Simulation summary

two-step (AB) thermal ALD of Co on single-crystal Co(0001), A = Co(CH$_{2}$CHCH$_{2}$)(CO)$_{3}$, B = HCHO, doses: 10 Pa for 2 s then 100 Pa for 10 s, with 5 s purges by a mean-field microkinetic model on rev-vdW-DF2 (worse than guessing on published processes) (remark: this model missed its lab check; may miss an oxide, with no Hubbard U; the model has no sink for the precursor's carbon, so any that stays limits growth; saturation is unsure, as dense layers rebuild the surface; self-limited growth, with solid C favoured) → net growth per cycle (GPC) of Co at 400 °C 2.7 atoms/nm²